Computed values

- aluminum arsenide, (100) slab, top layer half a layer of Al, then As, from the bulk band edges: HSE06 ionization potential 5.7 eV; vs measured: AlAs (F-43m): ionisation energy = 6 eV